alpha-Al2O3 in R-3c, Y on Al's site next to interstitial H, charge 0, spin 1/2, about C1 symmetry, nucleus: Al with 6 O at 1.87 to 1.97 Å and 1 H at 1.91 Å, 1.91 Å from the atom with the most spin | PBEsol on HSE06 geometries (remark: this charge is never the stable one; the isotropic part lacks core polarization) | ²⁷Al Fermi contact coupling A$_{iso}$: -16.6 MHz | axial part b of the aluminum-27 hyperfine interaction (A∥ = A$_{iso}$ + 2b): 3.45 MHz
2H-aluminum nitride, Ir on the Al site (Ir$_\text{Al}$), charge 0, spin 1, about C3v symmetry, nucleus: Al with 4 N at 1.89 to 1.90 Å, 5.4 Å from the atom with the most spin, mean of 3 alike | r²SCAN on HSE06 geometries (remark: the isotropic part lacks core polarization) | ²⁷Al Fermi contact coupling A$_{iso}$: 0.56 MHz | axial part b of the aluminum-27 hyperfine interaction (A∥ = A$_{iso}$ + 2b): 0.13 MHz